With r²SCAN, we obtain for a Zn atom (bonded to 4 O; 3.30 Å from the defect) at interstitial H (charge +1; as a hydroxyl; nearest metals Zn at 2.2 Å, Zn at 2.4 Å, Ga at 2.4 Å, In at 2.7 Å and Zn at 2.8 Å) in a-InGaZnO (In:Ga:Zn = 1:3:6) (remark: not checked against measurements; a learned potential made the glass; without the cell's charged background, about 0.2 eV higher per unit of positive charge; with the core hole its sign may differ) a Zn 1s binding energy shift in the initial-state approximation, relative to the Zn mean in the pristine film of 0.40 eV and an initial-state chemical shift of the Zn 1s XPS binding energy from the same atom's defect-free value of 0.02 eV.
With r²SCAN, we obtain for a Zn atom (bonded to 4 O; 3.68 Å from the defect) at an O vacancy (charge +2; the missing O was bonded to 1 In and 2 Zn; nearest metals Zn at 2.2 Å, In at 2.2 Å, Zn at 2.2 Å, Zn at 2.5 Å and Zn at 2.8 Å) in amorphous In-Zn-O with In:Zn = 1:3 (remark: not checked against measurements; a learned potential made the glass; without the cell's charged background, about 0.2 eV higher per unit of positive charge; with the core hole its sign may differ) a Zn 1s binding energy shift in the initial-state approximation, relative to the Zn mean in the pristine film of 0.10 eV and an initial-state chemical shift of the Zn 1s XPS binding energy from the same atom's defect-free value of -0.13 eV.
Calculations on a Zn atom (bonded to 4 O; 3.81 Å from the defect) at an O vacancy (charge 0; the missing O was bonded to 1 Ga and 2 Zn; nearest metals Ga at 1.5 Å, Zn at 1.5 Å, Zn at 2.2 Å, Zn at 3.2 Å and Zn at 3.6 Å) in amorphous Ga-Zn oxide (Ga:Zn = 1:5) with r²SCAN (remark: not checked against measurements; a learned potential made the glass; with the core hole its sign may differ) yield a Zn 1s binding energy shift in the initial-state approximation, relative to the Zn mean in the pristine film of -0.04 eV and an initial-state chemical shift of the Zn 1s XPS binding energy from the same atom's defect-free value of -0.02 eV.
With r²SCAN, we obtain for a Zn atom (bonded to 4 O; 3.00 Å from the defect) (the higher in shift of 2 such) at interstitial H (charge -1; as a hydroxyl; nearest metals In at 2.5 Å, In at 2.5 Å, Zn at 2.9 Å, In at 2.9 Å and Zn at 3.0 Å) in a-InGaZnO (In:Ga:Zn = 2:1:3) (remark: not checked against measurements; a learned potential made the glass; metals trap two of the electrons, and in HSE06 such forms are almost never as stable as charge +1; includes a lasting rearrangement of the glass; without the cell's charged background, about 0.2 eV higher per unit of positive charge; with the core hole its sign may differ) a Zn 1s binding energy shift in the initial-state approximation, relative to the Zn mean in the pristine film of 0.31 eV and an initial-state chemical shift of the Zn 1s XPS binding energy from the same atom's defect-free value of 0.09 eV.
With r²SCAN, we obtain for a Zn atom (neighbours O at 1.85, 1.86 and 1.99 Å; nearest metal Zn at 2.86 Å; 1.99 Å from the defect) at an O vacancy (charge +2; the missing O was bonded to 3 In and 1 Zn; nearest metals Zn at 2.0 Å, In at 2.2 Å, In at 2.6 Å, Zn at 2.8 Å and In at 3.2 Å) in amorphous In-Ga-Zn oxide (In:Ga:Zn = 2:1:2) (remark: not checked against measurements; a learned potential made the glass; without the cell's charged background, about 0.2 eV higher per unit of positive charge; with the core hole its sign may differ) a Zn 1s binding energy shift in the initial-state approximation, relative to the Zn mean in the pristine film of 0.82 eV and an initial-state chemical shift of the Zn 1s XPS binding energy from the same atom's defect-free value of 0.50 eV.
Calculations on a Zn atom (bonded to 5 O; 3.80 Å from the defect) at interstitial H (charge -1; as a hydroxyl; nearest metals Zn at 2.5 Å, Zn at 2.5 Å, Zn at 2.5 Å, Zn at 2.8 Å and Ga at 3.2 Å) in amorphous In-Ga-Zn oxide (In:Ga:Zn = 1:1:4) with r²SCAN (remark: not checked against measurements; a learned potential made the glass; it may ionize in a larger cell; metals trap two of the electrons, and in HSE06 such forms are almost never as stable as charge +1; without the cell's charged background, about 0.2 eV higher per unit of positive charge; with the core hole its sign may differ) yield a Zn 1s binding energy shift in the initial-state approximation, relative to the Zn mean in the pristine film of -0.28 eV and an initial-state chemical shift of the Zn 1s XPS binding energy from the same atom's defect-free value of 0.00 eV.
Calculations on a Zn atom (bonded to 3 O and 1 H; to 4 O without the defect; 1.83 Å from the defect) at an O vacancy holding one H (charge +1; as H on metal; the missing O was bonded to 4 Zn; nearest metals Zn at 1.9 Å, Zn at 1.9 Å, Zn at 2.0 Å, Zn at 2.5 Å and Zn at 3.5 Å) in amorphous In-Zn oxide (In:Zn = 1:2) with r²SCAN (remark: not checked against measurements; a learned potential made the glass; without the cell's charged background, about 0.2 eV higher per unit of positive charge; with the core hole its sign may differ) yield a Zn 1s binding energy shift in the initial-state approximation, relative to the Zn mean in the pristine film of 0.81 eV and an initial-state chemical shift of the Zn 1s XPS binding energy from the same atom's defect-free value of 0.68 eV.
Calculations on a Zn atom (neighbours O at 1.89, 1.92, 2.01 and 2.04 Å; nearest metal Zn at 3.01 Å; 2.33 Å from the defect) at interstitial H (charge +1; as a hydroxyl; nearest metals Zn at 2.3 Å, Zn at 2.4 Å, Ga at 2.5 Å, Zn at 2.5 Å and Zn at 2.5 Å) in amorphous Ga-Zn oxide (Ga:Zn = 1:2) with r²SCAN (remark: not checked against measurements; a learned potential made the glass; without the cell's charged background, about 0.2 eV higher per unit of positive charge; with the core hole its sign may differ) yield a Zn 1s binding energy shift in the initial-state approximation, relative to the Zn mean in the pristine film of 0.25 eV and an initial-state chemical shift of the Zn 1s XPS binding energy from the same atom's defect-free value of 0.61 eV.